First-principles data

gas-phase reaction GaCl2(NEtMe) → GaCl(NEtMe) + Cl by r2SCAN-D4//PBE0-D3(BJ) (remark: not checked against measurements) => BDE at 298 K 414.9 kJ mol⁻¹
the gas-phase reaction Ga(allyl)Me2 → GaMe2 + allyl by ωB97M-V//PBE0-D3(BJ) (remark: not checked against measurements) => BDE at 298 K 250.3 kJ mol⁻¹, ΔG_rxn at 298 K and 1 bar 202 kJ mol⁻¹, ΔG_rxn at 500 K and 1 bar 168 kJ mol⁻¹, ΔG_rxn at 700 K and 1 bar 134 kJ mol⁻¹
the gas-phase reaction InCl3(OH2) → InCl3 + H2O by CCSD(T)//PBE0-D3(BJ) => BDE at 298 K 76.6 kJ mol⁻¹
gas-phase reaction Sc(SH)3 → Sc(SH)2 + SH by ωB97M(2)//PBE0-D3(BJ) (remark: not checked against measurements) => BDE at 298 K 384.3 kJ mol⁻¹
the gas-phase reaction GaMe2(NMe2) → GaMe(NMe2) + Me by CCSD(T)//PBE0-D3(BJ) (remark: not checked against measurements) => BDE at 298 K 324.0 kJ mol⁻¹
the gas-phase reaction ZnH(NiPr2) → ZnH + NiPr2 by ωB97M-V//PBE0-D3(BJ) in PySCF (remark: not checked against measurements; unsure, as CCSD(T) disagrees) => BDE at 298 K 299.2 kJ mol⁻¹
gas-phase reaction ZrF(OH)3 → ZrF(OH)2 + OH by r2SCAN-D4//PBE0-D3(BJ) (remark: not checked against measurements) => BDE at 298 K 513.7 kJ mol⁻¹
gas-phase reaction IrCl(cod) → IrCl + cod, cod: 1,5-cyclooctadiene by CCSD(T)//PBE0-D3(BJ) (remark: not checked against measurements; spin-orbit coupling is treated only roughly) => BDE at 298 K 446.1 kJ mol⁻¹
gas-phase reaction SeCl(OSiMe3) → SeCl + OSiMe3 by PBE0-D3(BJ) (remark: not checked against measurements) => BDE at 298 K 269.4 kJ mol⁻¹, reaction entropy at 298 K and 1 bar 162 J/(mol K)
gas-phase reaction Sc(NH2)3 → Sc(NH2)2 + NH2 by ωB97M-V//PBE0-D3(BJ) (remark: not checked against measurements) => BDE at 298 K 429.4 kJ mol⁻¹, ΔG_rxn at 298 K and 1 bar 380 kJ mol⁻¹, ΔG_rxn at 500 K and 1 bar 347 kJ mol⁻¹, ΔG_rxn at 700 K and 1 bar 315 kJ mol⁻¹
gas-phase reaction AlMe2Cl(py) → AlMe2Cl + pyridine, py: pyridine by r2SCAN-D4//PBE0-D3(BJ) (remark: this method missed its lab check) => BDE at 298 K 128.3 kJ mol⁻¹
the gas-phase reaction Zn(OH)2 → Zn(OH) + OH by ωB97M-V//PBE0-D3(BJ) (remark: not checked against measurements) => BDE at 298 K 410.1 kJ mol⁻¹, ΔG_rxn at 298 K and 1 bar 367 kJ mol⁻¹, ΔG_rxn at 500 K and 1 bar 337 kJ mol⁻¹, ΔG_rxn at 700 K and 1 bar 308 kJ mol⁻¹
the gas-phase reaction Ga(NEtMe) → Ga + NEtMe by ωB97M-V//PBE0-D3(BJ) (remark: not checked against measurements) => BDE at 298 K 298.2 kJ mol⁻¹, ΔG_rxn at 298 K and 1 bar 258 kJ mol⁻¹, ΔG_rxn at 500 K and 1 bar 231 kJ mol⁻¹, ΔG_rxn at 700 K and 1 bar 204 kJ mol⁻¹
gas-phase reaction SiCl2(OH)2 → SiCl2(OH) + OH by ωB97M(2)//PBE0-D3(BJ) (remark: not checked against measurements) => BDE at 298 K 555.0 kJ mol⁻¹
gas-phase reaction RhCp(CO)(NMe3) → RhCp(NMe3) + CO by PBE0-D3(BJ) (remark: not checked against measurements) => BDE at 298 K 227.8 kJ mol⁻¹, reaction entropy at 298 K and 1 bar 186 J/(mol K)
gas-phase reaction SnCl4(py) → SnCl4 + pyridine, py: pyridine by r2SCAN-D4//PBE0-D3(BJ) (remark: not checked against measurements) => BDE at 298 K 66.9 kJ mol⁻¹
gas-phase reaction Ti(MeCp)(NEtMe)3 → Ti(MeCp)(NEtMe)2 + NEtMe by PBE0-D3(BJ) (remark: not checked against measurements) => BDE at 298 K 258.9 kJ mol⁻¹, reaction entropy at 298 K and 1 bar 223 J/(mol K)
gas-phase reaction TiMe3 → TiMe2 + Me by CCSD(T)//PBE0-D3(BJ) => BDE at 298 K 277.3 kJ mol⁻¹
the gas-phase reaction GeMe3(OPh) → GeMe3 + OPh by PBE0-D3(BJ) (remark: not checked against measurements) => BDE at 298 K 315.7 kJ mol⁻¹, reaction entropy at 298 K and 1 bar 182 J/(mol K)
gas-phase reaction SiBr3 → SiBr2 + Br by CCSD(T)//PBE0-D3(BJ) => BDE at 298 K 205.7 kJ mol⁻¹
gas-phase reaction PPh3 → PPh2 + Ph by CCSD(T)//PBE0-D3(BJ) (remark: not checked against measurements) => BDE at 298 K 339.5 kJ mol⁻¹
gas-phase reaction Hf(OH)2 → Hf(OH) + OH by PBE0-D3(BJ) (remark: not checked against measurements; spin-orbit coupling is treated only roughly) => BDE at 298 K 541.9 kJ mol⁻¹, reaction entropy at 298 K and 1 bar 145 J/(mol K)
gas-phase reaction Mo(NEt2)4 → Mo(NEt2)3 + NEt2 by ωB97M(2)//PBE0-D3(BJ) (remark: not checked against measurements) => BDE at 298 K 295.9 kJ mol⁻¹
gas-phase reaction Rh(thd)(C2H4)2 → Rh(thd)(C2H4) + C2H4, thd: 2,2,6,6-tetramethyl-3,5-heptanedionato by PBE0-D3(BJ) (remark: not checked against measurements) => BDE at 298 K 176.7 kJ mol⁻¹, reaction entropy at 298 K and 1 bar 181 J/(mol K)
the gas-phase reaction TaF4(NHtBu) → TaF4 + NHtBu by ωB97M-V//PBE0-D3(BJ) (remark: not checked against measurements) => BDE at 298 K 382.6 kJ mol⁻¹, ΔG_rxn at 298 K and 1 bar 325 kJ mol⁻¹, ΔG_rxn at 500 K and 1 bar 283 kJ mol⁻¹, ΔG_rxn at 700 K and 1 bar 242 kJ mol⁻¹
gas-phase reaction SnH3(OSiMe3) → SnH3 + OSiMe3 by r2SCAN-D4//PBE0-D3(BJ) (remark: not checked against measurements) => BDE at 298 K 372.3 kJ mol⁻¹
the gas-phase reaction GaMe2(OtBu) → GaMe2 + OtBu by PBE0-D3(BJ) (remark: not checked against measurements) => BDE at 298 K 382.8 kJ mol⁻¹, reaction entropy at 298 K and 1 bar 180 J/(mol K)
gas-phase reaction Co(dmp)3 → Co(dmp)2 + dmp, dmp: 3-dimethylaminopropyl by ωB97M(2)//PBE0-D3(BJ) (remark: not checked against measurements; far from the other functionals; a ground state's spin is unsure) => BDE at 298 K 197.3 kJ mol⁻¹
gas-phase reaction Nb(iBu)F4 → NbF4 + iBu by r2SCAN-D4//PBE0-D3(BJ) (remark: not checked against measurements) => BDE at 298 K 220.5 kJ mol⁻¹
gas-phase reaction B(CH2Ph)Cl2 → BCl2 + CH2Ph by CCSD(T)//PBE0-D3(BJ) (remark: not checked against measurements) => BDE at 298 K 382.6 kJ mol⁻¹
the gas-phase reaction TiF4(OH2) → TiF4 + H2O by ωB97M-V//PBE0-D3(BJ) (remark: not checked against measurements) => BDE at 298 K 47.3 kJ mol⁻¹, ΔG_rxn at 298 K and 1 bar 12 kJ mol⁻¹, ΔG_rxn at 500 K and 1 bar -12 kJ mol⁻¹, ΔG_rxn at 700 K and 1 bar -35 kJ mol⁻¹
gas-phase reaction TaCl4(NSi2H6) → TaCl4 + NSi2H6, NSi2H6: disilylamido by ωB97M(2)//PBE0-D3(BJ) (remark: not checked against measurements) => BDE at 298 K 386.4 kJ mol⁻¹